Cd3HgSe3S (space group Pm) was studied in PBE+D3(BJ) (remark: doubtful: it includes the strain energy of another functional's geometry), where its energy of mixing from Cd3HgSe4 and Cd3HgS4 in the Pm structure equals -0.925 meV/atom.